DFT results

Crystal & System & Functional & Remark & Initial-state Zn 1s core-level binding energy shift relative to the Zn average in the defect-free film [eV] & Zn 1s binding energy shift without final-state effects, relative to the same atom in the absence of the defect [eV] \\
\hline
a-GaZnO (Ga:Zn = 1:5) & Zn atom (bonded to 4 O; 3.74 Å from the defect) at an O vacancy (charge +2; the missing O was bonded to 2 Ga and 1 Zn; nearest metals Zn at 2.3 Å, Ga at 2.9 Å, Ga at 2.9 Å, Zn at 3.0 Å and Zn at 3.2 Å) & r²SCAN & not checked against measurements; a learned potential made the glass; includes a lasting rearrangement of the glass; without the cell's charged background, about 0.2 eV higher per unit of positive charge; with the core hole its sign may differ & 0.56 & 0.32 \\
a-InZnO (In:Zn = 1:2) & Zn atom (bonded to 4 O; 3.36 Å from the defect) at interstitial H (charge -1; as H on metal; nearest metals In at 1.9 Å, Zn at 2.0 Å, In at 2.2 Å, In at 3.2 Å and In at 3.2 Å) & r²SCAN & not checked against measurements; a learned potential made the glass; usually not the lowest form at this charge; without the cell's charged background, about 0.2 eV higher per unit of positive charge; with the core hole its sign may differ & -0.17 & -0.03 \\
a-InZnO (In:Zn = 1:3) & Zn atom (bonded to 4 O; 3.52 Å from the defect) at interstitial H (charge -1; as H on metal; nearest metals Zn at 1.6 Å, Zn at 1.7 Å, In at 3.0 Å, Zn at 3.0 Å and In at 3.1 Å) & r²SCAN & not checked against measurements; a learned potential made the glass; the structure isn't a minimum in HSE06; usually not the lowest form at this charge; without the cell's charged background, about 0.2 eV higher per unit of positive charge; with the core hole its sign may differ & -0.04 & -0.16 \\
a-In–Ga–Zn–O with cation ratio In:Ga:Zn = 1:2:1 & Zn atom (bonded to 3 O; to 4 O without the defect; 1.72 Å from the defect) at an O vacancy (charge 0; the missing O was bonded to 1 In, 1 Ga and 1 Zn; nearest metals Ga at 1.7 Å, Zn at 1.7 Å, In at 2.9 Å, Ga at 3.1 Å and Ga at 3.2 Å) & r²SCAN & not checked against measurements; a learned potential made the glass; includes a lasting rearrangement of the glass; with the core hole its sign may differ & 0.30 & 0.76 \\
amorphous Ga-Zn oxide (Ga:Zn = 1:2) & Zn atom (bonded to 4 O; 2.31 Å from the defect) at an O vacancy (charge 0; the missing O was bonded to 1 Ga and 3 Zn; nearest metals Zn at 1.6 Å, Zn at 1.7 Å, Ga at 1.8 Å, Zn at 2.3 Å and Zn at 3.5 Å) & r²SCAN & not checked against measurements; a learned potential made the glass; with the core hole its sign may differ & 0.48 & 0.15 \\
amorphous InGaZnO4 of low density (5.24 g/cm³) & Zn atom (with a share of the trapped electrons; neighbours O at 1.95, 2.00 and 2.27 Å; nearest metal Ga at 2.35 Å; 2.57 Å from the defect) at interstitial H (charge -1; as a hydroxyl; nearest metals Zn at 2.6 Å, In at 2.7 Å, Ga at 3.4 Å, Ga at 3.5 Å and Zn at 3.6 Å) & r²SCAN & not checked against measurements; a learned potential made the glass; metals trap two of the electrons, and in HSE06 such forms are almost never as stable as charge +1; includes a lasting rearrangement of the glass; without the cell's charged background, about 0.2 eV higher per unit of positive charge; with the core hole its sign may differ & 0.96 & 0.91 \\
a-GaZnO (Ga:Zn = 1:1) & Zn atom (bonded to 4 O; 3.90 Å from the defect) at an O vacancy (charge 0; the missing O was bonded to 2 Ga and 1 Zn; nearest metals Zn at 1.4 Å, Ga at 1.7 Å, Ga at 3.0 Å, Ga at 3.1 Å and Ga at 3.4 Å) & r²SCAN & not checked against measurements; a learned potential made the glass; with the core hole its sign may differ & -0.03 & -0.06 \\
amorphous In-Ga-Zn oxide (In:Ga:Zn = 2:1:3) & Zn atom (bonded to 4 O; 2.49 Å from the defect) at interstitial H (charge +1; as a hydroxyl; nearest metals Zn at 2.2 Å, Zn at 2.4 Å, Zn at 2.4 Å, Zn at 2.5 Å and Zn at 3.2 Å) & r²SCAN & not checked against measurements; a learned potential made the glass; includes a lasting rearrangement of the glass; without the cell's charged background, about 0.2 eV higher per unit of positive charge; with the core hole its sign may differ & 0.15 & 0.28 \\
a-GaZnO (Ga:Zn = 2:1) & Zn atom (bonded to 4 O; 3.91 Å from the defect) at an O vacancy holding one H (charge +1; as H on metal; the missing O was bonded to 2 Ga and 1 Zn; nearest metals Ga at 2.1 Å, Zn at 2.4 Å, Ga at 2.5 Å, Ga at 2.6 Å and Zn at 3.2 Å) & r²SCAN & not checked against measurements; a learned potential made the glass; without the cell's charged background, about 0.2 eV higher per unit of positive charge; with the core hole its sign may differ & -0.01 & 0.14 \\
a-In–Ga–Zn–O with cation ratio In:Ga:Zn = 2:3:1 & Zn atom (bonded to 4 O; 2.49 Å from the defect) at an O vacancy (charge +2; the missing O was bonded to 2 Ga and 1 Zn; nearest metals Ga at 1.7 Å, Ga at 2.3 Å, Zn at 2.5 Å, Ga at 3.4 Å and Zn at 3.7 Å) & r²SCAN & not checked against measurements; a learned potential made the glass; includes a lasting rearrangement of the glass; without the cell's charged background, about 0.2 eV higher per unit of positive charge; with the core hole its sign may differ & 0.34 & 0.27 \\
a-In–Ga–Zn–O with cation ratio In:Ga:Zn = 1:1:2 & Zn atom (bonded to 4 O; 2.90 Å from the defect) at interstitial H (charge +1; as a hydroxyl; nearest metals Ga at 2.5 Å, In at 2.7 Å, Zn at 2.7 Å, Zn at 2.7 Å and Zn at 2.9 Å) & r²SCAN & not checked against measurements; a learned potential made the glass; without the cell's charged background, about 0.2 eV higher per unit of positive charge; with the core hole its sign may differ & -0.07 & 0.09 \\
a-InZnO (In:Zn = 1:5) & Zn atom (bonded to 5 O; 3.89 Å from the defect) at an O vacancy holding one H (charge +1; as H on metal; the missing O was bonded to 4 Zn; nearest metals Zn at 1.9 Å, Zn at 2.0 Å, Zn at 2.2 Å, Zn at 2.3 Å and Zn at 2.7 Å) & r²SCAN & not checked against measurements; a learned potential made the glass; without the cell's charged background, about 0.2 eV higher per unit of positive charge; with the core hole its sign may differ & -0.51 & 0.07 \\
amorphous In-Ga-Zn oxide (In:Ga:Zn = 2:1:2) & Zn atom (bonded to 3 O; to 4 O without the defect; 2.34 Å from the defect) at an O vacancy holding two H (charge +2; as one H on metal and a hydroxyl; the missing O was bonded to 2 In and 1 Zn; nearest metals In at 1.8 Å, Zn at 2.5 Å, Zn at 2.7 Å, In at 2.8 Å and Zn at 3.2 Å) & r²SCAN & not checked against measurements; a learned potential made the glass; the structure isn't a minimum in HSE06; includes a lasting rearrangement of the glass; without the cell's charged background, about 0.2 eV higher per unit of positive charge; with the core hole its sign may differ & 0.50 & 0.57 \\
a-In–Ga–Zn–O with cation ratio In:Ga:Zn = 3:1:1 & Zn atom (bonded to 5 O; 2.91 Å from the defect) at interstitial H (charge +1; as a hydroxyl; nearest metals In at 2.5 Å, Ga at 2.6 Å, Zn at 2.6 Å, In at 2.6 Å and In at 2.7 Å) & r²SCAN & not checked against measurements; a learned potential made the glass; without the cell's charged background, about 0.2 eV higher per unit of positive charge; with the core hole its sign may differ & 0.12 & 0.08 \\
a-InZnO (In:Zn = 1:1) & Zn atom (bonded to 3 O; to 4 O without the defect; 1.70 Å from the defect) at an O vacancy (charge 0; the missing O was bonded to 2 In and 2 Zn; nearest metals Zn at 1.7 Å, In at 1.8 Å, In at 2.1 Å, Zn at 2.3 Å and Zn at 3.0 Å) & r²SCAN & not checked against measurements; a learned potential made the glass; with the core hole its sign may differ & 0.84 & 0.69 \\
amorphous In-Ga-Zn oxide (In:Ga:Zn = 1:3:6) & Zn atom (neighbours O at 1.86, 1.89 and 1.93 Å; nearest metal Ga at 2.98 Å; 3.65 Å from the defect) at interstitial H (charge +1; as a hydroxyl; nearest metals Zn at 2.2 Å, Zn at 2.4 Å, Ga at 2.4 Å, In at 2.7 Å and Zn at 2.8 Å) & r²SCAN & not checked against measurements; a learned potential made the glass; without the cell's charged background, about 0.2 eV higher per unit of positive charge; with the core hole its sign may differ & 0.71 & 0.89 \\
a-GaZnO (Ga:Zn = 5:1) & Zn atom (bonded to 5 O; 3.19 Å from the defect) at an O vacancy with one H 2.9 Å away (charge -1; as H on metal; the missing O was bonded to 3 Ga; the metals nearest to the vacant site are Ga at 1.6 Å, Ga at 1.6 Å, Ga at 2.1 Å, Ga at 3.4 Å and Ga at 3.4 Å) & r²SCAN & not checked against measurements; a learned potential made the glass; metals trap two of the electrons; without the cell's charged background, about 0.2 eV higher per unit of positive charge; with the core hole its sign may differ & -0.36 & -0.09 \\
a-In–Ga–Zn–O with cation ratio In:Ga:Zn = 4:1:1 & Zn atom (bonded to 3 O; to 4 O without the defect; 2.50 Å from the defect) at an O vacancy holding one H (charge +1; as H on metal; the missing O was bonded to 2 In, 1 Ga and 1 Zn; nearest metals Ga at 1.9 Å, In at 2.3 Å, Zn at 2.5 Å, In at 2.7 Å and In at 3.9 Å) & r²SCAN & not checked against measurements; a learned potential made the glass; without the cell's charged background, about 0.2 eV higher per unit of positive charge; with the core hole its sign may differ & 0.74 & 0.94 \\
a-In–Ga–Zn–O with cation ratio In:Ga:Zn = 10:1:1 & Zn atom (bonded to 4 O; to 5 O without the defect; 2.50 Å from the defect) at an O vacancy with one H 2.5 Å away (charge -1; as H on metal; the missing O was bonded to 2 In and 1 Ga; the metals nearest to the vacant site are In at 1.4 Å, Ga at 1.6 Å, In at 2.2 Å, In at 3.2 Å and In at 3.5 Å) & r²SCAN & not checked against measurements; a learned potential made the glass; metals trap two of the electrons, and in HSE06 such forms are almost never as stable as charge +1; without the cell's charged background, about 0.2 eV higher per unit of positive charge; with the core hole its sign may differ & 0.45 & 0.32 \\
a-In–Ga–Zn–O with cation ratio In:Ga:Zn = 5:1:6 & Zn atom (bonded to 5 O; 3.86 Å from the defect) at an O vacancy (charge 0; the missing O was bonded to 3 In and 1 Zn; nearest metals Zn at 1.6 Å, In at 2.1 Å, In at 2.3 Å, In at 2.8 Å and In at 2.9 Å) & r²SCAN & not checked against measurements; a learned potential made the glass; with the core hole its sign may differ & 0.12 & -0.01 \\
amorphous In-Ga-Zn oxide (In:Ga:Zn = 1:4:1) & Zn atom (bonded to 4 O; 3.80 Å from the defect) at an O vacancy holding two H (charge +2; as one H on metal and a hydroxyl; the missing O was bonded to 3 Ga; nearest metals Ga at 1.5 Å, Zn at 2.9 Å, Ga at 3.0 Å, Ga at 3.0 Å and Ga at 3.0 Å) & r²SCAN & not checked against measurements; a learned potential made the glass; includes a lasting rearrangement of the glass; without the cell's charged background, about 0.2 eV higher per unit of positive charge; with the core hole its sign may differ & -0.07 & -0.01 \\